Computed values

Task: estimate the HSE06 result for NiW3B4 (space group Cm).
Answer: volume 10 Å³ per atom